We ran MACE-MPA-0 (machine-learned potential) on tetragonal Sr2TiNbO6 (P4/mmm, tetragonal) and found that its G_Hill is 90.18 GPa, its VRH Young's modulus is 230.5 GPa, its C11 is 331.1 GPa, its C12 is 92.76 GPa, its C13 is 97.53 GPa and its C33 is 318.7 GPa. We ran MEAM (force field) on orthorhombic CrFeCoNi (Pmm2, orthorhombic) and found that its G_Hill is 52.38 GPa, its VRH Young's modulus is 144.2 GPa, its ν_VRH is 0.377, its longitudinal wave velocity of the polycrystalline aggregate is 5.680 km/s, its transverse wave speed c_T in a polycrystalline solid is 2.526 km/s and its Debye temperature Θ_D from the average sound velocity is 377.0 K. Experiment gives CrFeCoNi (Fm-3m) a Young's modulus of 215 GPa (polycrystal). Experiment gives CrFeCoNi (fcc, Fm-3m) a Poisson's ratio of 0.28 (polycrystal), a longitudinal speed of sound of 5.861 km/s (polycrystal) and a transverse speed of sound of 3.22 km/s (polycrystal). Experiment gives CrFeCoNi (fcc, Fm-3m) a shear modulus of 90.8 GPa. We ran PET-MAD-S 1.6 (machine-learned potential) on tetragonal SrSiN2 (P4/nmm, tetragonal) and found that its G_Hill is 86.99 GPa, its VRH Young's modulus is 218.2 GPa, its C11 is 248.6 GPa, its C12 is 206.4 GPa, its C13 is 58.57 GPa and its C33 is 229.3 GPa. We ran GFN1-xTB (tight binding) on trigonal ordered Ga0.75Al0.25P0.75Sb0.25 (P3m1, trigonal) and found that its G_Hill is 27.26 GPa, its VRH Young's modulus is 72.21 GPa, its C11 is 103.5 GPa, its C12 is 60.36 GPa, its C13 is 36.32 GPa and its C33 is 144.1 GPa. We ran LDA on MgGeN2 (R3m) and found that its G_Hill is 74.49 GPa, its VRH Young's modulus is 191.5 GPa, its C11 is 280.2 GPa, its C12 is 99.59 GPa and its C13 is 64.61 GPa. When orthorhombic Mo3Ge2Si4 (Fmm2, orthorhombic) is calculated with MACE-MPA-0 (machine-learned potential), the G_Hill is 158.4 GPa, the VRH Young's modulus is 380.7 GPa, the ν_VRH is 0.202, the longitudinal wave velocity of the polycrystalline aggregate is 7.715 km/s, the transverse wave speed c_T in a polycrystalline solid is 4.716 km/s and the Debye temperature Θ_D from the average sound velocity is 641.3 K. We ran LDA on hexagonal BAs (P-6m2, hexagonal) and found that its G_Hill is 41.02 GPa, its VRH Young's modulus is 101.5 GPa, its C11 is 363.7 GPa, its C12 is 112.4 GPa and its C13 is 0.72 GPa. In the lab, BAs (cubic, F-43m) shows a Young's modulus of 388 GPa (single crystal). In the lab, BAs (zincblende, F-43m) shows a shear modulus of 128 GPa (single crystal, averaged). We ran GGA-PBEsol on tetragonal ordered Ga0.5Al0.5P0.25Sb0.75 (P-4m2, tetragonal) and found that its G_Hill is 32.43 GPa, its VRH Young's modulus is 82.05 GPa, its C11 is 107.0 GPa, its C12 is 23.35 GPa and its C13 is 43.03 GPa. We ran PET-OMat-S (machine-learned potential) on rhombohedral ordered AlP0.5Sb0.5 (R3m, rhombohedral) and found that its G_Hill is 31.36 GPa, its VRH Young's modulus is 80.01 GPa, its C11 is 104.7 GPa, its C12 is 35.65 GPa, its C13 is 33.26 GPa and its C33 is 122.8 GPa. When KBe2BO3Cl2 (R32) is calculated with SevenNet-l3i5 (machine-learned potential), the G_Hill is 30.05 GPa, the VRH Young's modulus is 74.49 GPa, the C11 is 156.9 GPa, the C12 is 42.31 GPa, the C13 is 17.37 GPa and the C33 is 45.35 GPa. We ran PBE+D3(BJ) on VI2 (P-3m1) and found that its G_Hill is 13.35 GPa, its VRH Young's modulus is 33.52 GPa, its C11 is 63.74 GPa, its C12 is 17.07 GPa, its C13 is 10.28 GPa and its C33 is 25.28 GPa. We ran PET-MAD-S 1.6 (machine-learned potential) on hexagonal diamond Si (P63/mmc) and found that its G_Hill is 55.51 GPa, its VRH Young's modulus is 137.4 GPa and its energy per atom referenced to the R-3 structure is -207.4 meV/atom. As measured, Si (Fd-3m) has a shear modulus of 66.2 GPa. As measured, Si (diamond, Fd-3m) has a Young's modulus of 160 GPa.